First-principles data

clean (110)-oriented RuAl surface, surface Ru atom (bonded to 6 Al and 4 Ru, and to C of the adsorbate; 0.1 Å above the adsorbate-free surface's top heavy atom) beside reacted SiMe3(OMe) (split into C3H9OSi (on Al and Ru) and CH3 (on Al and Ru)), coverage 1.00 per nm²
functional: r²SCAN ΔSCF on r²SCAN+rVV10 geometries
remark: its lab check passed, but had no case like this; other products may be lower
Ru 3d5/2 BE shift from the substrate signal: 0.12 eV
initial-state Ru 3d5/2 chemical shift referenced to the substrate signal: 0.23 eV
screening component of the substrate-referenced ruthenium 3d5/2 binding-energy shift: -0.11 eV